{"formula": "zinc-blende InP", "case": "Sn_In–H_i center, charge 0, atom: Sn with 4 P at 2.61 to 3.11 Å, part of the defect", "xc": "PBEsol ΔSCF on r2SCAN geometries", "remark": "such values missed their lab check, which had only other elements; one k-point can split like atoms by about 0.3 eV", "Sn 3d BE shift referenced to the tin-on-indium defect with charge +1 [eV]": -1.13}
{"formula": "zinc-blende GaAs", "sg": "F-43m, cubic", "case": "O_As–Sn_Ga center, charge 0, atom: Sn with 3 As at 2.67 Å and 1 O at 2.99 Å, part of the defect", "xc": "HSE06 ΔSCF on r2SCAN geometries", "remark": "such values missed their lab check, which had only other elements; one k-point can split like atoms by about 0.3 eV", "Sn 3d BE shift referenced to the tin-on-gallium defect with charge +1 [eV]": -1.18}